{"compound": "diamond cubic Si", "space_group": "Fd-3m", "system": "interstitial Tc, charge -1, spin 1, about Td symmetry, nucleus: Tc with 10 Si at 2.44 to 2.72 Å, part of the defect and with the most spin", "method": "PBEsol on HSE06 geometries", "remark": "transition-metal guests' couplings missed their lab check; sensitive to the k-mesh; the orbital term is left out, and may be large", "isotropic ⁹⁹Tc hyperfine coupling a [MHz]": -62.2, "axial ⁹⁹Tc hyperfine coupling b (A∥ = a + 2b) [MHz]": 0.00}